formula & space group & system & theory & remark & result \\
\hline
ordered In₀.₅AlGa₀.₅Se₃ & Cm & - & SevenNet-0 (machine-learned potential) & doubtful: it relaxed to a cell whose proportions differ from the given one's by over 8%; without LO-TO splitting & top optical phonon 381 cm⁻¹ \\
Hf3MoN4 & Cmmm & - & PET-OMat-S (machine-learned potential) & - & bulk modulus 272 GPa \\
SnSeTe & - & nanosheet & HSE06 & doubtful: this k-mesh is coarse for a metal & work function 5.11 eV \\
Ni4GeSi3 & Pm & - & revPBE & - & volume 12.8 Å³ per atom \\